crystal  space group  functional  interband ε2 (0.5 eV)  interband ε2 (0.75 eV)  interband ε2 (1 eV)  interband ε2 (1.25 eV)  interband ε2 (1.5 eV)  interband ε2 (2 eV)
La6Zn5Sb  Cmmm  DFT-r2SCAN  50  35  40  39  33  20
AlCa₅  Cmmm  DFT-r2SCAN  70  45  30  24  15  9.7